SrCu2O2 in I41/amd, +2.25% uniaxial strain along [110] by LDA (remark: doubtful: the differences between the cells may be largely numerical noise or rounding) -> effective mass of electrons 1.17 m0
BaCaS<sub>4</sub>Sr<sub>2</sub> in Cmmm by HSE -> calculated minimum direct band gap 3.276 eV, hole effective mass (harmonic mean over directions) 0.537 m0
AlRhRu<sub>2</sub> in P4/mmm by LDA -> atomic volume 13 Å³/atom
Mo2S2SeTe, sheet, +0.8% biaxial strain in its plane by r²SCAN (remark: doubtful) -> valence band maximum below the vacuum level 5.9 eV
C<sub>2</sub>HfMoN<sub>2</sub>Ti<sub>2</sub> in P1 by PET-OMat-S (machine-learned potential) -> v<sub>t</sub> (polycrystal) 4.389 km s⁻¹, Debye temperature Θ<sub>D</sub> from the average sound velocity 660.4 K
Mo<sub>4</sub>Nb<sub>3</sub>Ta<sub>3</sub>W<sub>4</sub> in Amm2, ordered Amm2 structure with 67% unlike-atom pairs by r²SCAN -> formation energy from the elements -0.1 eV atom⁻¹
K2NiF4-type La<sub>2</sub>NiO<sub>4</sub> by r²SCAN -> formation energy from the elements -3.0 eV atom⁻¹
Au<sub>4</sub>Ti in I4/m, uniaxial strain ∥ [100]: +1.5% by r²SCAN -> c-axis length 3.931 Å, mass density 16.32 g cm⁻³, mean NN distance 2.803 Å, minimum distance from Ti to its nearest neighbors 2.831 Å, longest Ti–X distance (X = first-shell neighbor) 2.950 Å; vs lab value: unstrained Au4Ti (NiMo4 type, I4/m): c = 4.002 Å
FeAu7 in I4/mmm by GGA-PBEsol -> D(E) averaged from about 0.4 eV below to about 0.4 eV above E<sub>F</sub> 0.715 states/eV per atom, largest local magnetic moment (spin contribution) 3.145 Bohr magnetons
Mo3WS12 in Cm by vdW-DF-cx -> calculated band-gap energy 0.4 eV
O<sub>8</sub>Ta<sub>2</sub>W in Cm by rMGGAC -> calculated band-gap energy 0.0 eV
LaMoN<sub>3</sub> in Ama2, cell parameters taken from YMoN<sub>3</sub> by GGA-PBEsol -> absorption edge at α = 10 μm⁻¹ 2.037 eV, reflectance (589 nm) 33.90 %, refractive index at a wavelength of 589 nm 3.701, k (589 nm) 0.544, refractive index at a wavelength of 193 nm 2.133, k (193 nm) 1.687